Computed values

When the Se_Te defect (8-fold site) in orthorhombic Y7Co2Te2 (Imm2, No. 44) (1 out of 6) is calculated with PBEsol, the density of states within about 0.4 eV of the Fermi level is 0.900 states/eV per atom.
We ran r2SCAN on monoclinic WTi3O8 (C2, No. 5) and found that its density of states within about 0.4 eV of the Fermi level is 0.417 states/eV per atom, its spin polarisation near the Fermi level is 65.56 % and its largest spin moment on one atom is 0.362 μB.
When the In_Sn defect (site 2 of 2) in monoclinic ZrTaSn2S8 (P2/m, No. 10) (1 out of 4) is calculated with r2SCAN (remark: doubtful: the average over energy may be far from the value at the Fermi level itself, and can even change the other way), the density of states within about 0.4 eV of the Fermi level is 0.316 states/eV per atom.
When a neutral In-on-Au antisite (site 2 of 2) in PdAu4In2 (Cmmm) (28-atom cell) is calculated with r2SCAN, the density of states within about 0.4 eV of the Fermi level is 0.352 states/eV per atom.
When the C_N⁰ defect (next to 6 Ti) in rhombohedral Ti2Cr2CN3 (R-3m, No. 166) (simulation box of 32 atoms) is calculated with HSE06, the density of states within about 0.4 eV of the Fermi level is 0.251 states/eV per atom, the spin polarisation near the Fermi level is 24.79 %, the net spin moment of the cell is 20.51 μB and the largest spin moment on one atom is 2.598 μB.
When monoclinic V3Mo5N8 (P2/m, No. 10) is calculated with optB88-vdW, the density of states within about 0.4 eV of the Fermi level is 0.381 states/eV per atom.
When the O_i⁰ defect in cubic Ca6NbO8 (Fm-3m, No. 225) (simulation box of 30 atoms) is calculated with r2SCAN, the density of states within about 0.4 eV of the Fermi level is 0.000 states/eV per atom.
When hexagonal Ti2Co3Si (P63/mmc, No. 194) is calculated with SOGGA, the density of states within about 0.4 eV of the Fermi level is 1.084 states/eV per atom.
We ran AM05+U on the Eu_Sr defect (next to 2 Pd and 10 Sn) in orthorhombic Sr2PdSn3 (Fmmm, No. 69) (12.5% Eu doping) and found that its density of states within about 0.4 eV of the Fermi level is 0.454 states/eV per atom, its spin polarisation near the Fermi level is -0.15 %, its net spin moment of the cell is 7.091 μB and its largest spin moment on one atom is 6.767 μB.
When orthorhombic Mg6AgGa (Fmmm, No. 69) is calculated with r2SCAN, the density of states within about 0.4 eV of the Fermi level is 0.343 states/eV per atom.
We ran r2SCAN on vanadium at the Ta position in 1T-tantalum disulfide (1 out of 9) and found that its density of states within about 0.4 eV of the Fermi level is 0.380 states/eV per atom, its spin polarisation near the Fermi level is -0.42 %, its net spin moment of the cell is 2.148 μB and its largest spin moment on one atom is 1.877 μB.
When the Hg_Au defect (next to 7 Au and 3 In) in trigonal Au7In3 (P-3c1, No. 165) (1 out of 42) is calculated with revTPSS, the density of states within about 0.4 eV of the Fermi level is 0.249 states/eV per atom.
When the Hf_Zr defect in tetragonal Zr2PdAl (P4/mmm, No. 123) (1 out of 16) is calculated with PBEsol, the density of states within about 0.4 eV of the Fermi level is 0.737 states/eV per atom.
When orthorhombic BaMg6AgAu3 (Amm2, No. 38) is calculated with LDA, the density of states within about 0.4 eV of the Fermi level is 0.491 states/eV per atom.
When the In_Al defect (next to 8 Al and 4 Nb) in tetragonal Ti2NbAl5 (I4/mmm, No. 139) (1 out of 25) is calculated with mBEEF, the density of states within about 0.4 eV of the Fermi level is 0.536 states/eV per atom.
When the H_i⁰ defect in orthorhombic ordered LaPd2Ga0.5Al1.5 (C222, No. 21) (simulation box of 30 atoms) is calculated with PBEsol, the density of states within about 0.4 eV of the Fermi level is 0.618 states/eV per atom.
We ran r2SCAN on tetragonal Ir2CoPt (P4mm, No. 99) and found that its density of states within about 0.4 eV of the Fermi level is 1.003 states/eV per atom, its spin polarisation near the Fermi level is -17.11 % and its largest spin moment on one atom is 1.924 μB.
We ran HSE06 on the Ga_P⁰ defect in tetragonal Ca4GaP (P4/mmm, No. 123) (simulation box of 24 atoms) and found that its density of states within about 0.4 eV of the Fermi level is 0.487 states/eV per atom.
We ran OFR2 on the Pd_i⁰ defect in cubic Sr2Ca6IrPd (Fm-3m, No. 225) (simulation box of 30 atoms) and found that its density of states within about 0.4 eV of the Fermi level is 0.688 states/eV per atom.
We ran r2SCAN+SOC on the Hf_Zr defect (site 1 of 3) in monoclinic Zr5Ga2C3 (C2/m, No. 12) (1 out of 15) and found that its density of states within about 0.4 eV of the Fermi level is 0.294 states/eV per atom.
We ran r2SCAN on the V_F⁰ defect in cubic Rb2OsF6 (Fm-3m, No. 225) (simulation box of 36 atoms) (remark: doubtful: the cells may differ in a second way, such as a distortion that only some of them made, so their differences needn't come from the stated change) and found that its density of states within about 0.4 eV of the Fermi level is 0.299 states/eV per atom.
We ran LDA on vanadium at the Nb position (4-fold site) in orthorhombic pentaniobium trisilicide (Nb5Si3) (Fmmm, No. 69) (1 out of 20) and found that its density of states within about 0.4 eV of the Fermi level is 0.455 states/eV per atom.
When the Ga_In defect (site 1 of 3) in tetragonal PdIn6 (P4/mmm, No. 123) (1 out of 24) is calculated with HSE06, the density of states within about 0.4 eV of the Fermi level is 0.403 states/eV per atom.
We ran MS0 on the B_C defect (site 6 of 6) in rhombohedral ordered SnSi2.5Ge0.5C3 (R3m, No. 160) (16.7% B doping) and found that its density of states within about 0.4 eV of the Fermi level is 0.107 states/eV per atom.
When tetragonal La2PdCu3Al4 (P-4m2, No. 115) is calculated with AM05, the density of states within about 0.4 eV of the Fermi level is 0.674 states/eV per atom.
When tetragonal ScCuGa2 (P4/mmm, No. 123) is calculated with r2SCAN, the density of states within about 0.4 eV of the Fermi level is 0.462 states/eV per atom.
When the W_Ta⁰ defect in rhombohedral Ta3W (R-3m, No. 166) (simulation box of 32 atoms) is calculated with PBEsol, the density of states within about 0.4 eV of the Fermi level is 1.029 states/eV per atom.
We ran PBEsol on the As_S defect (site 4 of 4) in orthorhombic Y2MnS4 (Cmc21, No. 36) (1 out of 16) (remark: not the ground state; doubtful: the moment doesn't fit the electron count, so bands are partly filled on this k-mesh) and found that its density of states within about 0.4 eV of the Fermi level is 0.232 states/eV per atom, its spin polarisation near the Fermi level is 68.29 %, its net spin moment of the cell is 18.73 μB and its largest spin moment on one atom is 4.222 μB.
When orthorhombic MoGa2SbO8 (Cmmm, No. 65) is calculated with PBEsol (remark: not the ground state; doubtful: two programs disagree under PBEsol), the density of states within about 0.4 eV of the Fermi level is 0.158 states/eV per atom, the spin polarisation near the Fermi level is 3.39 % and the largest spin moment on one atom is 0.076 μB.
When the O_F defect in ordered ReO3-type FeZrF6 (16.7% O doping) is calculated with OFR2, the density of states within about 0.4 eV of the Fermi level is 0.034 states/eV per atom, the spin polarisation near the Fermi level is -34.40 %, the net spin moment of the cell is 5 μB and the largest spin moment on one atom is 4.103 μB.
When a neutral Ag vacancy (site 3 of 4) in Ag4CuIn3 (P3m1) (32-atom cell) is calculated with r2SCAN, the density of states within about 0.4 eV of the Fermi level is 0.288 states/eV per atom.
We ran r2SCAN on the V_Au⁰ defect (next to 3 Au, 4 Ca, 3 In and 1 Pd) in trigonal Ca2PdAu3In2 (P3m1, No. 156) (simulation box of 32 atoms) and found that its density of states within about 0.4 eV of the Fermi level is 0.431 states/eV per atom.